DFT results

We ran HISS on TiZrN(010) (space group Pmmn) (10.3 Å film) and found that its density of states within about 0.2 eV of the Fermi energy is 0.478 states/eV per atom.
When K_Sr (11-fold site) in Sn4Sr3Sb (space group I4/mcm) (1 in 12) is calculated with WC, the density of states within about 0.4 eV of the Fermi energy is 0.513 states/eV per atom.